Computed values

At the RPBE level, F at the Σ7 symmetric tilt grain boundary with [0001] tilt axis and (21-30) boundary plane in hcp Ru (A = 0.61 nm² per solute) (remark: the same calculation in r2SCAN missed its lab check) shows a lowest segregation energy, referenced to a substitutional site in bulk Ru (negative values favour segregation) of -2.01 eV.